With r2SCAN, we obtain for monoclinic Hf₆CoNi₃Si₆ (Cm) a Co–neighbour distance averaged over the 4 closest atoms of 2.298 Å and a Ni–neighbour distance averaged over the 4 closest atoms of 2.318 Å.